Crystal; Space group; System; Functional; Remark; Result
UOs2; P63/mmc; -; HSE06; -; electronic density of states near the Fermi level (within about 0.4 eV) 1.049 states/eV per atom
Sr2Pd5P2 (strontium palladium phosphide); P4/mmm; Ca substitutional on Sr (16-fold site), 1 in 8; HSE06; -; electronic density of states near the Fermi level (within about 0.4 eV) 0.275 states/eV per atom
Mn3Si; Fm-3m; Bi substituting for Si, 25% Bi; r2SCAN; doubtful: the cells may be in different spin or electronic states, so their differences needn't come from the stated change; "electronic density of states near the Fermi level (within about 0.4 eV) 0.668 states/eV per atom; spin polarisation of the electronic states near the Fermi level -17.53 %; total spin moment m_s of the cell 34.25 Bohr magnetons; maximum local spin moment 3.139 Bohr magnetons"
Cr-Pd-Ag compound CrPd14Ag; P4/mmm; In substitutional on Pd (site 1 of 5), 1 in 28; WC; -; "electronic density of states near the Fermi level (within about 0.4 eV) 1.270 states/eV per atom; spin polarisation of the electronic states near the Fermi level 18.13 %; maximum local spin moment 2.923 Bohr magnetons"
Sr2PtNSb; P4/mmm; Y substituting for Sr, 1 in 12; mBEEF; -; electronic density of states near the Fermi level (within about 0.4 eV) 0.299 states/eV per atom
Ca-Pd-Ag compound Ca3Pd2Ag; P4/mmm; -; r²SCAN+SOC; -; electronic density of states near the Fermi level (within about 0.4 eV) 0.380 states/eV per atom
Co-Cu-Ni compound Co2Cu2Ni; C2/m; -; MS-PBEl; -; "electronic density of states near the Fermi level (within about 0.4 eV) 0.769 states/eV per atom; spin polarisation of the electronic states near the Fermi level -60.16 %; maximum local spin moment 1.900 Bohr magnetons"
C1 Sc5 Se4; I4/m; -; HSE06; -; electronic density of states near the Fermi level (within about 0.4 eV) 0.391 states/eV per atom
Au7AgGa2Sb2 (gold silver gallium antimonide); I4/mmm; neutral Au vacancy (12-fold site), 24-atom cell; r2SCAN; -; electronic density of states near the Fermi level (within about 0.4 eV) 0.410 states/eV per atom
Sc2RhGa3; P63/mmc; Zn substituting for Ga, 1 in 18; r2SCAN; doubtful: the average over energy may be far from the value at the Fermi level itself, and can even change the other way; electronic density of states near the Fermi level (within about 0.4 eV) 0.490 states/eV per atom
Ta-Ru-Co-Zn compound TaRuCoZn; F-43m; Fe substitutional on Ru, 1 in 8; HSE06; -; electronic density of states near the Fermi level (within about 0.4 eV) 0.070 states/eV per atom
Y3N2 (yttrium nitride); R-3m; neutral native N interstitial, 35-atom cell; HSE06; -; electronic density of states near the Fermi level (within about 0.4 eV) 0.398 states/eV per atom